DFT results

When the reaction B(C2H5)3(g) → B(C2H5)2* + C2H5* (dissociative adsorption; B(C2H5)2 goes to the N atom and C2H5 to the Al atom) at two top atoms that face each other across a trough (bare Al and bare N) on clean AlN(10-10) surface (A_cell = 1.23 nm²) is calculated with r²SCAN+rVV10 (remark: this method missed its lab check on barriers), the activation barrier (from the adsorbed state) is 0.30 eV, the transition-state energy (relative to the separated reactants) is -1.67 eV, the reverse barrier is 0.26 eV and the overall barrier (largest rise from any state to a later one) is 0.30 eV. When the reaction Si-O + H2O → Si-OH + H-O of one molecule with one Si-O bond in a-TiSi2O6 (breaking one 1.64 Å bond picked to give a low-energy product, where the target Si has 4 bonds to O and the outgoing O has 1 to Si and 1 to Ti, meeting at 140°) is calculated with PBE0-D3(BJ) on r²SCAN+rVV10 geometries (remark: barely checked against measurements; a learned potential made the glass; other bonds change too; probably about 0.2 eV too low, to judge by coupled cluster on molecules; the search is unsure in glasses with a metal; includes the molecule's move from another atom, where it may react more easily), the activation barrier (from the molecule's lowest state beside the bond) is 0.92 eV. We ran r²SCAN+rVV10 on the etch step (*Si)(*SiH)2SiF + F(g) → (*SiH)2SiF2 + *Si• (F• breaking the Si-Si back bond) on Si(110) with a monolayer of H (one on each outermost Si atom) (A_cell = 1.25 nm²) (remark: this method missed its lab check on barriers; for an etchant aimed at that atom, though a free one may go elsewhere; no saddle was found; semilocal DFT tends to lower or remove radicals' barriers) and found that its activation barrier (from the start of the path) is 0.00 eV. We ran RPBE//r²SCAN+rVV10 on the etch step *Ir + *OH + HF(g) → *Ir-F + H2O(g) (HF turning OH into H2O; once the site has reacted with 1 HF) on clean IrO2(110) (1.20 nm² slab cell) (remark: not checked against measurements; its electronic state is in doubt; the saddle covers only part of the step) and found that its activation barrier (from the adsorbed state) is 0.13 eV and its transition-state energy (relative to the separated reactants) is -0.39 eV. We ran r²SCAN+rVV10 on the reaction C(CH3)3* → H* + CH2C(CH3)2(g) (β-hydride elimination; the group's β H atom goes to a surface Sb atom that is bonded to its site) at two bonded surface atoms (Al-C(CH3)3 and bare Sb) on otherwise bare AlSb(110) (in-plane supercell area 1.61 nm²) (remark: not checked against measurements; a lower path may exist) and found that its activation barrier is 1.79 eV and its reverse barrier (from the adsorbed products) is 0.49 eV. We ran RPBE//r²SCAN+rVV10 on the etch step (*Si)SiCl3 → *SiCl + SiCl2(g) (SiCl2 leaving; once the site has reacted with 2 Cl2) on Si0.5Ge0.5(100)-(2×1), with one Cl on each dimer atom (at the Si that starts bonded to Cl at 2.05, Cl at 2.05, Cl at 2.06 and Si at 2.46 Å, whose 2.06 Å bond breaks, whose 2.46 Å bond breaks, 1.22 nm² cell) (remark: r2SCAN+rVV10 missed its lab check on barriers; includes the strain of a crowded layer; one random arrangement of the alloy) and found that its activation barrier is 0.45 eV and its overall barrier (largest rise from any state to a later one, desorption included) is 0.45 eV. When the reaction O-SiHCl(OH)* + H2O → O-SiH(OH)2* + HCl (co-reactant's ligand exchange; following O-H* + SiHCl3 → O-SiHCl2* + HCl and then O-SiHCl2* + H2O → O-SiHCl(OH)* + HCl; the grafted Si is bonded to one O of the surface) on α-cristobalite SiO2(101) at a hydroxyl coverage of 4.9 nm⁻² (one OH per silanol Si) (A_cell = 1.63 nm²) is calculated with r²SCAN+rVV10 (remark: this method missed its lab check on barriers; a higher saddle may lie on the way), the activation barrier (from the adsorbed state) is 1.02 eV, the transition-state energy (relative to the separated reactants) is 0.24 eV and the reverse barrier (from the adsorbed products) is 0.69 eV. We ran rev-vdW-DF2//r²SCAN+rVV10 on the ligand transfer Cl* + H(Me2amd) → Me2amd* + HCl (Me2amd = N,N'-dimethylacetamidinate), which hands Me2amd to a top Hf atom (originally bonded to 4 O and 3 Cl) on Cl-terminated m-HfO2(-111) (9.2 Cl nm⁻²) (1.31 nm² slab cell) (remark: r2SCAN+rVV10 missed its lab check on barriers; a lower path may exist; a surface atom is also pulled from its site; includes the strain of a crowded layer; the saddle may be that of another motion) and found that its activation barrier (from the adsorbed state) is 2.15 eV and its transition-state energy (relative to the separated reactants) is 1.72 eV.